Computed values

| crystal | space group | case | method | remark | result |
|---|---|---|---|---|---|
| ZrGe2 (0 2 1) | #63 | - | PBEsol | - | surface energy 1.29 J/m² |
| CdP2 | #33 | - | HSE06, with r2SCAN's spin-orbit correction | - | calculated band gap in the photodiode 2.10 eV |
| Pd3Ag6Au2 | P-1 | - | r2SCAN | - | magnetic moment 0.00 μB per atom |
| antiperovskite Ho3InN | - | - | r2SCAN, for the best-conducting or the mean polarisation | - | photon energy at which transitions between bands give an ε2 of 1 for the best-conducting or the mean polarisation 1.15 eV; energy of the lowest plasmon for the best-conducting or the mean polarisation 0.76 eV |
| monoclinic FeGe (2 0 -1) | - | - | r2SCAN | - | surface energy 1.16 J/m² |
| B2 ScAg | #221 | - | r2SCAN | - | calculated band gap 0.00 eV |
| Al4SiO7 | #31 | - | HSE06 | - | lattice thermal conductivity in its best direction at 300 K by the Boltzmann equation in HSE06 9.70 W/(m K) |
| Tl3AsSe4 | #62 | - | HSEsol | - | formation energy -0.30 eV per atom |
| Er3CSe2 | #71 | - | r2SCAN | - | phonon-limited resistivity at 300 K 75.5 μΩ cm |
| Zr2Be2Zn | #127 | spin-orbit: if heavy | phonons alone in r2SCAN, at 300 K | - | phonon-limited resistivity at 300 K in r2SCAN, with any correction for spin-orbit coupling 86.02 μΩ cm; mean free path of electrons at 300 K in r2SCAN, with any correction for spin-orbit coupling 6.6 nm |
| Li2NiIn | F-43m | (111) surface, no spin | r2SCAN+rVV10 | - | surface energy 0.93 J/m² |
| CaSc2Pt3 | P4/mmm | - | r2SCAN | - | magnetic moment 0.00 μB per atom |
| RbKTe | #129 | - | strained cells' levels (r2SCAN, without spin-orbit coupling) | - | holes' deformation potential 2.2 eV |
| Ag2CrO2 | P-3m1 | - | Boltzmann equation in r2SCAN | - | share of the lattice thermal conductivity that is tunnelling between modes at 300 K by the Boltzmann equation in r2SCAN 0.96 %; mean width of the phonons, as a share of their frequency, in r2SCAN at 300 K 2.2 % |
| CaAl2SiN4 | I-42m | - | r2SCAN | - | electronic permittivity by r2SCAN 4.67 |
| Li4Sc2O5 | #65 | - | r2SCAN | - | formation energy -2.88 eV per atom |
| Y5Te8 (1 0 0) | #12 | - | r2SCAN+rVV10 | - | surface energy 0.55 J/m² |
| Be5Te3Se2 | #5 | gap: HSE06, wavelength: 292, thickness: 500 | r2SCAN with independent particles and HSE06's gap, where absorption reaches 1 per μm | by direct transitions alone, 1.20 eV above the indirect gap | photon energy at which absorption reaches 1 per μm 4.04 eV |
| BaRh2Si9 | #15 | start: HSE06 | G₀W₀@HSE06 (with r2SCAN's spin-orbit coupling added) | - | least direct gap by G0W0 from HSE06 with spin-orbit coupling 0.64 eV; excess of the least direct gap over the band gap by G0W0 from HSE06 with spin-orbit coupling 0.20 eV |
| Cu3Ga | #194 | - | r2SCAN | - | plasma energy in r2SCAN 8.23 eV; resistivity at 300 K of a square wire 8 nm wide in r2SCAN 12.6 μΩ cm; phonon-limited resistivity at 77 K by Ziman's formula in r2SCAN 0.80 μΩ cm; Drude lifetime of the electrons at 300 K in r2SCAN 14.6 fs; rise of the phonon-limited resistivity with temperature at 300 K in r2SCAN 0.358 % per K; ratio of the highest to the lowest resistivity by direction in r2SCAN 1.41 |
| CrPt5 (0 1 0) | #65 | - | r2SCAN | - | work function 5.42 eV |
| Ca4ZrN4 | #2 | - | HSE06 | - | calculated band gap 2.15 eV |
| Ag2CuSbTe4 | #121 | - | HSE06 | - | calculated band gap 0.00 eV |
| ScSb3Te6 | R-3m | - | r2SCAN with independent particles and HSE06's gap | - | spread of the onset of absorption between polarisations 0.24 eV; electronic permittivity by independent particles 25.14; limiting solar efficiency of a film 500 nm thick 19.6 %; absorption coefficient at 589 nm 66.19 per μm |